{"compound": "La2MoO6", "space_group": "C2/c, #15", "method": "r²SCAN", "electron DOS mass mde [m0]": 10, "CB effective density of states at 300 K [cm^-3]": 8.1e+20, "energy separation between the two lowest conduction bands [eV]": 0.00, "mh* [m0]": 3.2, "hole density-of-states effective mass [m0]": 5.9, "effective density of states for holes at T = 300 K [cm^-3]": 3.6e+20}
{"compound": "Ta3VMn2", "space_group": "P4/mmm", "method": "r²SCAN", "average volume per atom [Å³/atom]": 14.7}
{"compound": "Pr3GeO5(PO4)", "space_group": "P21/c, #14", "method": "r²SCAN", "P–O nearest-neighbor distance [Å]": 1.53, "Ge–O nearest-neighbor distance [Å]": 1.73, "Pr–O nearest-neighbor distance [Å]": 2.37}
{"compound": "Ag2MnGeTe4", "space_group": "I-42m, #121", "method": "r²SCAN+rVV10", "shear modulus of elasticity [GPa]": 13.1, "E-modulus [GPa]": 35.9, "Poisson's coefficient ν": 0.37, "density ρ [g/cm3]": 5.76, "bulk modulus B [GPa]": 46.1, "universal anisotropy index (5G_V/GR + KV/KR − 6)": 0.83}
{"compound": "WRh6Sn", "space_group": "P4/mmm, #123", "method": "r²SCAN", "shear modulus of elasticity [GPa]": 132, "E-modulus [GPa]": 337, "Poisson's coefficient ν": 0.28, "density ρ [g/cm3]": 13.1, "bulk modulus B [GPa]": 255, "universal anisotropy index (5G_V/GR + KV/KR − 6)": 0.24}
{"compound": "Ti6C4P", "space_group": "Cmcm, #63", "method": "r²SCAN", "ε2 at 3 eV excluding the intraband (Drude) term": 17, "ε2 at 5 eV excluding the intraband (Drude) term": 11}
{"compound": "KBaY(BO3)2", "space_group": "R3m, #160", "method": "r²SCAN", "average volume per atom [Å³/atom]": 13.7}
{"compound": "La2IrIn", "space_group": "P4/mmm, #123", "method": "r²SCAN", "ε2 at 3 eV excluding the intraband (Drude) term": 11, "ε2 at 5 eV excluding the intraband (Drude) term": 8.3}
{"compound": "C18H16Cl2N2O10", "space_group": "P-1, #2", "method": "r²SCAN+rVV10", "H–O nearest-neighbor distance [Å]": 1.01, "C–H nearest-neighbor distance [Å]": 1.08, "O–N nearest-neighbor distance [Å]": 1.22, "C–O nearest-neighbor distance [Å]": 1.23, "NN C–C separation [Å]": 1.38, "C–Cl nearest-neighbor distance [Å]": 1.73}
{"compound": "KCaCuF6", "space_group": "Imma, #74", "method": "r²SCAN shifted to the HSE06 gap", "direct optical absorption onset E_onset at 1 μm⁻¹ [eV]": 3.48, "calculated absorption onset relative to the band gap [eV]": 0.01, "direct optical absorption onset E_onset at 10 μm⁻¹ [eV]": 3.56, "direct contribution to the absorption coefficient at 589 nm [per μm]": 0.00, "limiting efficiency of a 0.5-micrometre-thick solar cell based on the direct absorption spectrum [%]": 1.1}
{"compound": "Ca2IrB", "space_group": "R3m, #160", "method": "r²SCAN+rVV10", "ε2 at 0.5 eV excluding the intraband (Drude) term": 82, "ε2 at 0.75 eV excluding the intraband (Drude) term": 21, "ε2 at 1 eV excluding the intraband (Drude) term": 10, "ε2 at 1.25 eV excluding the intraband (Drude) term": 6.5, "ε2 at 1.5 eV excluding the intraband (Drude) term": 5.7, "ε2 at 2 eV excluding the intraband (Drude) term": 7.5}
{"compound": "Ga2Al3", "space_group": "R-3m, #166", "method": "r²SCAN", "reflectivity (450 nm) [%]": 93, "reflectivity (550 nm) [%]": 93, "reflectivity (633 nm) [%]": 92, "reflectivity (650 nm) [%]": 92}
{"compound": "CeAgTeS", "space_group": "R-3m, #166", "method": "HSE06", "calculated Eg^dir [eV]": 2.64}
{"compound": "BaCoCm2O5", "space_group": "Immm, #71", "method": "r²SCAN+U", "Co quadrupolar coupling constant CQ (absolute value) [MHz]": 121, "highest Co NQR frequency [MHz]": 25.6}
{"compound": "Ga2SbSe4", "space_group": "P4/nnc, #126", "method": "r²SCAN+rVV10", "calculated direct-gap volume deformation potential aV [eV]": -0.37, "bulk modulus B [GPa]": 25.9}
{"compound": "Pu3Co", "space_group": "Cmcm", "method": "r²SCAN", "σ_abs/V for a small spherical nanoparticle in water at λ = 400–700 nm [μm²/μm³]": 12, "σ_abs/V for a small spherical nanoparticle in water at λ = 700–1350 nm [μm²/μm³]": 3.5}